Calculated properties

At the r²SCAN level, the 197Au Mössbauer spectrum of Cs2AgAuH6 [I4/mmm] shows an Au quadrupole splitting of 9.23 mm/s, an electric field gradient (EFG) V_zz at gold nuclei of 87.0 ×10²¹ V/m² and an asymmetry parameter of the electric field gradient at Au of 0.00.

According to r²SCAN, the 197Au Mössbauer spectrum of Au2LaPd [No. 59] has an Au quadrupole splitting of -1.88 mm/s, an electric field gradient (EFG) V_zz at gold nuclei of -17.5 ×10²¹ V/m² and an asymmetry parameter of the electric field gradient at Au of 0.29.

At the r²SCAN level, the 197Au Mössbauer spectrum of AuV15 [No. 47] shows an Au quadrupole splitting of 0.23 mm/s, an electric field gradient (EFG) V_zz at gold nuclei of 2.06 ×10²¹ V/m² and an asymmetry parameter of the electric field gradient at Au of 0.63.

According to r²SCAN+rVV10, the 193Ir Mössbauer spectrum of CaCl6CsIr [No. 149] has an Ir quadrupole splitting of 0.06 mm/s, an electric field gradient (EFG) V_zz at iridium nuclei of 0.40 ×10²¹ V/m² and an asymmetry parameter of the electric field gradient at Ir of 0.00.

According to r²SCAN, the 193Ir Mössbauer spectrum of BaNi2Ir [R3m] has an Ir quadrupole splitting of 3.11 mm/s, an electric field gradient (EFG) V_zz at iridium nuclei of 20.2 ×10²¹ V/m² and an asymmetry parameter of the electric field gradient at Ir of 0.00.

According to r²SCAN, the 197Au Mössbauer spectrum of AuO4Sb [No. 9] has an Au quadrupole splitting of -2.20 mm/s, an electric field gradient (EFG) V_zz at gold nuclei of -20.4 ×10²¹ V/m² and an asymmetry parameter of the electric field gradient at Au of 0.31.

At the r²SCAN level, the 197Au Mössbauer spectrum of Au4BiSb [No. 216] shows an Au quadrupole splitting of -2.96 mm/s, an electric field gradient (EFG) V_zz at gold nuclei of -27.9 ×10²¹ V/m² and an asymmetry parameter of the electric field gradient at Au of 0.00.

According to r²SCAN, the 197Au Mössbauer spectrum of MgAgAu [Cmcm] has an Au quadrupole splitting of -1.34 mm/s, an electric field gradient (EFG) V_zz at gold nuclei of -11.1 ×10²¹ V/m² and an asymmetry parameter of the electric field gradient at Au of 0.97.

According to r²SCAN, the 197Au Mössbauer spectrum of AuPd2Zr2 [No. 63] has an Au quadrupole splitting of -1.14 mm/s, an electric field gradient (EFG) V_zz at gold nuclei of -10.7 ×10²¹ V/m² and an asymmetry parameter of the electric field gradient at Au of 0.06.

According to r²SCAN, the 193Ir Mössbauer spectrum of CIrRh2Y [No. 123] has an Ir quadrupole splitting of -1.87 mm/s, an electric field gradient (EFG) V_zz at iridium nuclei of -12.2 ×10²¹ V/m² and an asymmetry parameter of the electric field gradient at Ir of 0.00.

At the r²SCAN level, the 193Ir Mössbauer spectrum of AlIr2NiTi3Zn2 [No. 38] shows an Ir quadrupole splitting of 1.42 mm/s, an electric field gradient (EFG) V_zz at iridium nuclei of 9.12 ×10²¹ V/m² and an asymmetry parameter of the electric field gradient at Ir of 0.22.

According to r²SCAN, the 193Ir Mössbauer spectrum of Al4Gd2Ge2Ir [No. 139] has an Ir quadrupole splitting of 1.80 mm/s, an electric field gradient (EFG) V_zz at iridium nuclei of 11.7 ×10²¹ V/m² and an asymmetry parameter of the electric field gradient at Ir of 0.02.